Computed values

Formula & Space group & Method & Formation energy [eV/atom] \\
\hline
carbon dioxide (CO$_2$) & No. 46 & optB86b-vdW & -1.10 \\
Fe10 Ge2 Lu1 & No. 71 & r2SCAN & -0.12 \\